First-principles data

crystal & system & theory & remark & C_Q(⁶⁷Zn) [MHz] \\
\hline
amorphous InGaZnO4 of low density (4.75 g/cm³) & Zn atom (bonded to 4 O; 3.79 Å from the defect) at an O vacancy holding one H (charge -1; as H on metal; the missing O was bonded to 1 In, 1 Ga and 1 Zn; nearest metals Zn at 1.6 Å, Ga at 2.0 Å, In at 2.5 Å, Ga at 3.2 Å and Zn at 3.7 Å) & LAK on r²SCAN geometries & such values missed their lab check; a learned potential made the glass; metals trap two of the electrons, and in HSE06 such forms are almost never as stable as charge +1 & -10.6 \\
amorphous In-Ga-Zn oxide (In:Ga:Zn = 2:1:1) & Zn atom (bonded to 4 O at 1.94 to 2.17 Å), defect-free, quenched sample 1 & HSE06 on r²SCAN geometries & such values missed their lab check; a learned potential made the glass & 23.6 \\